First-principles data

According to r2SCAN, GaN [P6<sub>3</sub>mc] (wurtzite-type, uniaxial tension along [2-1-10] superimposed on a constant 4 GPa hydrostatic pressure, other stresses relaxed, stress and strain excluding the hydrostatic preload) has a true axial stress σ<sub>t</sub> under 26.2% tensile strain of 38.6 GPa.
At the r2SCAN level, an ordered alloy with tin at a site fraction x = 1/8 on the silicon sublattice of Si [Fd-3m] (charge-neutral Si<sub>7</sub>Sn cell with P-43m symmetry, under [111] uniaxial tensile stress, remaining stresses zero) shows a true axial stress σ<sub>t</sub> under 1% tensile strain of 1.68 GPa, a true axial stress σ<sub>t</sub> under 2.5% tensile strain of 4.12 GPa, a true axial stress σ<sub>t</sub> under 5% tensile strain of 7.91 GPa, a true axial stress σ<sub>t</sub> under 7.5% tensile strain of 11.3 GPa, a true axial stress σ<sub>t</sub> under 10% tensile strain of 14.2 GPa and a true axial stress σ<sub>t</sub> under 12.5% tensile strain of 16.4 GPa.
According to r2SCAN, AlNi [Pm-3m] (under uniaxial strain perpendicular to (111), in-plane lattice parameters fixed) has a true axial stress σ<sub>t</sub> under 1.2% tensile strain of 4.03 GPa, a true axial stress σ<sub>t</sub> under 3% tensile strain of 9.28 GPa, a true axial stress σ<sub>t</sub> under 6% tensile strain of 16.3 GPa, a true axial stress σ<sub>t</sub> under 9% tensile strain of 21.3 GPa and a true axial stress σ<sub>t</sub> under 12% tensile strain of 25.0 GPa.
According to RPBE, Al [Fm-3m] (under [100] uniaxial tensile stress) (remark: past the first instability in r2SCAN) has a true axial stress σ<sub>t</sub> under 35% tensile strain of 11.9 GPa, a true axial stress σ<sub>t</sub> under 37.5% tensile strain of 11.9 GPa, a true axial stress σ<sub>t</sub> under 40% tensile strain of 11.8 GPa and a true axial stress σ<sub>t</sub> under 42.5% tensile strain of 11.6 GPa.
According to PBEsol, NiSi [Pnma] (MnP-type, b < a < c, uniaxial tension along [010], all other stress components relaxed) (remark: not well converged with the k-mesh, so an early peak may not be real) has a true axial stress σ<sub>t</sub> under 1% tensile strain of 0.96 GPa, a true axial stress σ<sub>t</sub> under 2.5% tensile strain of 2.42 GPa, a true axial stress σ<sub>t</sub> under 5% tensile strain of 5.51 GPa, a true axial stress σ<sub>t</sub> under 7.5% tensile strain of 8.62 GPa, a true axial stress σ<sub>t</sub> under 10% tensile strain of 9.55 GPa and a true axial stress σ<sub>t</sub> under 12.5% tensile strain of 10.7 GPa.
According to RPBE, AsGa [F-43m] (under [100] uniaxial tensile stress) has a true axial stress σ<sub>t</sub> under 1% tensile strain of 0.73 GPa, a true axial stress σ<sub>t</sub> under 2.5% tensile strain of 1.84 GPa, a true axial stress σ<sub>t</sub> under 5% tensile strain of 3.73 GPa, a true axial stress σ<sub>t</sub> under 7.5% tensile strain of 5.65 GPa, a true axial stress σ<sub>t</sub> under 10% tensile strain of 7.51 GPa and a true axial stress σ<sub>t</sub> under 12.5% tensile strain of 9.27 GPa.
According to PBEsol, Ir [Fm-3m] ([100] tensile test at a constant confining pressure of 8 GPa, other stresses relaxed, stress and strain measured from the hydrostatically compressed state) has a true axial stress σ<sub>t</sub> under 1% tensile strain of 5.28 GPa, a true axial stress σ<sub>t</sub> under 2.5% tensile strain of 12.9 GPa, a true axial stress σ<sub>t</sub> under 5% tensile strain of 24.6 GPa, a true axial stress σ<sub>t</sub> under 7.5% tensile strain of 34.6 GPa and a true axial stress σ<sub>t</sub> under 10% tensile strain of 42.7 GPa.
At the r2SCAN level, Ta [Im-3m] (under [221] uniaxial tensile stress) (remark: past the first instability in r2SCAN) shows a true axial stress σ<sub>t</sub> under 22.5% tensile strain of 23.9 GPa, a true axial stress σ<sub>t</sub> under 25% tensile strain of 25.4 GPa, a true axial stress σ<sub>t</sub> under 27.5% tensile strain of 26.5 GPa, a true axial stress σ<sub>t</sub> under 30% tensile strain of 26.6 GPa, a true axial stress σ<sub>t</sub> under 32.5% tensile strain of 26.2 GPa and a true axial stress σ<sub>t</sub> under 35% tensile strain of 24.6 GPa.
At the RPBE level, Ni [Fm-3m] (in tension along [110], other stresses relaxed) shows a true axial stress σ<sub>t</sub> under 1% tensile strain of 2.23 GPa, a true axial stress σ<sub>t</sub> under 2.5% tensile strain of 4.99 GPa, a true axial stress σ<sub>t</sub> under 5% tensile strain of 7.94 GPa, a true axial stress σ<sub>t</sub> under 6.2% tensile strain of 8.74 GPa, a true axial stress σ<sub>t</sub> under 7.5% tensile strain of 9.18 GPa and a true axial stress σ<sub>t</sub> under 8.5% tensile strain of 9.27 GPa.
At the r2SCAN level, Mo [Im-3m] (under uniaxial strain perpendicular to (100), in-plane lattice parameters fixed) (remark: past the first instability in r2SCAN) shows a true axial stress σ<sub>t</sub> under 12% tensile strain of 39.2 GPa, a true axial stress σ<sub>t</sub> under 15% tensile strain of 43.5 GPa, a true axial stress σ<sub>t</sub> under 18% tensile strain of 45.7 GPa, a true axial stress σ<sub>t</sub> under 21% tensile strain of 47.0 GPa, a true axial stress σ<sub>t</sub> under 24% tensile strain of 47.7 GPa and a true axial stress σ<sub>t</sub> under 27% tensile strain of 47.7 GPa.
According to RPBE, MgO [Fm-3m] (in tension along [111], other stresses relaxed) (remark: past the first instability in r2SCAN) has a true axial stress σ<sub>t</sub> under 47.5% tensile strain of 62.8 GPa and a true axial stress σ<sub>t</sub> under 50% tensile strain of 62.0 GPa.
At the r2SCAN level, Cu [Fm-3m] (under a constant hydrostatic tension of 2 GPa, in tension along [100], other stresses relaxed, stress and strain counted from the hydrostatic state) (remark: past the first instability in r2SCAN) shows a true axial stress σ<sub>t</sub> under 25.6% tensile strain of 23.4 GPa, a true axial stress σ<sub>t</sub> under 26.2% tensile strain of 23.6 GPa, a true axial stress σ<sub>t</sub> under 27.5% tensile strain of 24.2 GPa, a true axial stress σ<sub>t</sub> under 30% tensile strain of 25.1 GPa, a true axial stress σ<sub>t</sub> under 32.5% tensile strain of 25.6 GPa and a true axial stress σ<sub>t</sub> under 35% tensile strain of 25.8 GPa.
According to PBEsol, MoSi<sub>2</sub> [I4/mmm] (C11b structure, uniaxial tension along [110], all other stress components relaxed) has a true axial stress σ<sub>t</sub> under 1% tensile strain of 4.33 GPa, a true axial stress σ<sub>t</sub> under 2.5% tensile strain of 10.3 GPa, a true axial stress σ<sub>t</sub> under 5% tensile strain of 18.9 GPa, a true axial stress σ<sub>t</sub> under 7.5% tensile strain of 25.8 GPa and a true axial stress σ<sub>t</sub> under 10% tensile strain of 31.1 GPa.
According to r2SCAN, In [I4/mmm] (body-centred tetragonal structure, in tension along [100], other stresses relaxed) (remark: in r2SCAN the structure is unstable, or nearly so, even before it's strained; so low a stress is rough, and there may be a later peak) has a true axial stress σ<sub>t</sub> under 1% tensile strain of 0.20 GPa, a true axial stress σ<sub>t</sub> under 1.75% tensile strain of 0.27 GPa, a true axial stress σ<sub>t</sub> under 2.1% tensile strain of 0.29 GPa and a true axial stress σ<sub>t</sub> under 2.5% tensile strain of 0.30 GPa.
According to r2SCAN, HfO2 [P21/c] (baddeleyite structure, axes a < b < c, β = 100°, in uniaxial strain normal to (001), lateral lattice held) has a true axial stress σ<sub>t</sub> under 1.2% tensile strain of 3.49 GPa, a true axial stress σ<sub>t</sub> under 3% tensile strain of 9.08 GPa, a true axial stress σ<sub>t</sub> under 4.5% tensile strain of 13.2 GPa, a true axial stress σ<sub>t</sub> under 6% tensile strain of 16.6 GPa, a true axial stress σ<sub>t</sub> under 6.8% tensile strain of 17.3 GPa and a true axial stress σ<sub>t</sub> under 7.5% tensile strain of 17.0 GPa.
According to RPBE, W [Im-3m] (under uniaxial strain perpendicular to (111), in-plane lattice parameters fixed) has a true axial stress σ<sub>t</sub> under 36% tensile strain of 47.4 GPa and a true axial stress σ<sub>t</sub> under 39% tensile strain of 46.6 GPa.
At the r2SCAN level, InP [F-43m] (under a constant hydrostatic tension of 2 GPa, in tension along [100], other stresses relaxed, stress and strain counted from the hydrostatic state) shows a true axial stress σ<sub>t</sub> under 1% tensile strain of 0.62 GPa, a true axial stress σ<sub>t</sub> under 2.5% tensile strain of 1.57 GPa, a true axial stress σ<sub>t</sub> under 5% tensile strain of 3.27 GPa, a true axial stress σ<sub>t</sub> under 7.5% tensile strain of 5.03 GPa, a true axial stress σ<sub>t</sub> under 10% tensile strain of 6.87 GPa and a true axial stress σ<sub>t</sub> under 12.5% tensile strain of 8.70 GPa.
According to PBEsol, Ge [Fd-3m] ([100] tensile test at a constant confining pressure of 4 GPa, other stresses relaxed, stress and strain measured from the hydrostatically compressed state) has a true axial stress σ<sub>t</sub> under 1% tensile strain of 0.99 GPa, a true axial stress σ<sub>t</sub> under 2.5% tensile strain of 2.54 GPa, a true axial stress σ<sub>t</sub> under 5% tensile strain of 5.12 GPa, a true axial stress σ<sub>t</sub> under 7.5% tensile strain of 7.62 GPa, a true axial stress σ<sub>t</sub> under 10% tensile strain of 10.1 GPa and a true axial stress σ<sub>t</sub> under 12.5% tensile strain of 12.3 GPa.
According to PBEsol, CW [P-6m2] (structure type WC, tensile axis ∥ [2-1-10], other σ<sub>ij</sub> = 0) has a true axial stress σ<sub>t</sub> under 15% tensile strain of 58.2 GPa, a true axial stress σ<sub>t</sub> under 17.5% tensile strain of 62.5 GPa, a true axial stress σ<sub>t</sub> under 20% tensile strain of 65.3 GPa, a true axial stress σ<sub>t</sub> under 22.5% tensile strain of 66.3 GPa, a true axial stress σ<sub>t</sub> under 25% tensile strain of 66.1 GPa and a true axial stress σ<sub>t</sub> under 27.5% tensile strain of 65.4 GPa.
According to r2SCAN, RuAl [Pm-3m] (in uniaxial strain normal to (111), lateral lattice held) (remark: run without spin, though a magnetic state lies lower at the highest stress; past the first instability in r2SCAN) has a true axial stress σ<sub>t</sub> under 36% tensile strain of 33.2 GPa, a true axial stress σ<sub>t</sub> under 39% tensile strain of 33.0 GPa and a true axial stress σ<sub>t</sub> under 42% tensile strain of 32.7 GPa.
According to RPBE, NTa [P-6m2] (structure type WC, [0001] tensile test at a constant 4 GPa confining pressure, otherwise relaxed, stress and strain zeroed after hydrostatic loading) (remark: past the first instability in r2SCAN) has a true axial stress σ<sub>t</sub> under 32.5% tensile strain of 110.3 GPa, a true axial stress σ<sub>t</sub> under 35% tensile strain of 108.7 GPa and a true axial stress σ<sub>t</sub> under 37.5% tensile strain of 105.9 GPa.
At the RPBE level, MoP [P-6m2] (structure type WC, tensile axis ∥ [10-10], other σ<sub>ij</sub> = 0) shows a true axial stress σ<sub>t</sub> under 15% tensile strain of 27.1 GPa, a true axial stress σ<sub>t</sub> under 17.5% tensile strain of 28.3 GPa, a true axial stress σ<sub>t</sub> under 18.6% tensile strain of 28.5 GPa, a true axial stress σ<sub>t</sub> under 20% tensile strain of 28.2 GPa and a true axial stress σ<sub>t</sub> under 22.5% tensile strain of 26.7 GPa.
At the r2SCAN level, an ordered alloy with silicon at a site fraction x = 1/8 on the nitrogen sublattice of AlN [P6<sub>3</sub>mc] (wurtzite, charge-neutral Al<sub>8</sub>N<sub>7</sub>Si supercell, space group P3m1, uniaxial tension along [0001], other stress components relaxed) (remark: run without spin, though a magnetic state lies lower at the highest stress) shows a true axial stress σ<sub>t</sub> under 1% tensile strain of 3.01 GPa, a true axial stress σ<sub>t</sub> under 2.5% tensile strain of 7.48 GPa, a true axial stress σ<sub>t</sub> under 5% tensile strain of 14.5 GPa, a true axial stress σ<sub>t</sub> under 7.5% tensile strain of 20.8 GPa, a true axial stress σ<sub>t</sub> under 8.8% tensile strain of 23.2 GPa and a true axial stress σ<sub>t</sub> under 10% tensile strain of 25.4 GPa.
According to r2SCAN, LiNbO<sub>3</sub> [R3c] (structure type LiNbO<sub>3</sub>, tensile axis ∥ [0001], other σ<sub>ij</sub> = 0) has a true axial stress σ<sub>t</sub> under 1% tensile strain of 1.99 GPa, a true axial stress σ<sub>t</sub> under 2.5% tensile strain of 5.01 GPa, a true axial stress σ<sub>t</sub> under 5% tensile strain of 9.84 GPa, a true axial stress σ<sub>t</sub> under 7.5% tensile strain of 14.3 GPa and a true axial stress σ<sub>t</sub> under 10% tensile strain of 18.2 GPa.